{"compound": "PdAu5Ag4", "space_group": "Cmmm", "method": "r2SCAN+rVV10", "average volume per atom [Å^3/atom]": 16.8}
{"compound": "Sr2HfSnO6", "space_group": "C2/m, no. 12", "system": "under 10 GPa pressure", "method": "r2SCAN meta-GGA", "average volume per atom [Å^3/atom]": 12.8}
{"compound": "Nb3Pd2", "space_group": "I4/mmm, no. 139", "method": "PET-OMAD-S (machine-learned potential)", "VRH shear modulus G [GPa]": 62.98, "aggregate Young's modulus Y (VRH) [GPa]": 170.6, "single-crystal elastic constant C11 [GPa]": 328.1, "single-crystal elastic constant C12 [GPa]": 104.0, "single-crystal elastic constant C13 [GPa]": 145.1, "single-crystal elastic constant C33 [GPa]": 315.5}
{"compound": "MoPd5", "space_group": "P-62m, no. 189", "method": "EAM (force field)", "average volume per atom [Å^3/atom]": 15.4}
{"compound": "orthorhombic barium metasilicate", "system": "-3.6% (100) biaxial strain, out-of-plane dimension fixed", "method": "M05", "computed E_g [eV]": 8.07}
{"compound": "Ge5Si10C", "space_group": "P3m1, no. 156", "method": "MACE-MPA-0 (machine-learned potential)", "lowest zone-center optical phonon frequency (negative if imaginary) [cm-1]": 38.20}
{"compound": "LaIrGa2", "space_group": "Cmcm, no. 63", "method": "DFT (PBEsol)", "lowest zone-center optical phonon frequency (negative if imaginary) [cm-1]": 57.88}
{"compound": "CI3F3Si", "space_group": "C2/m", "method": "r2SCAN+D3(BJ)", "average volume per atom [Å^3/atom]": 29.3}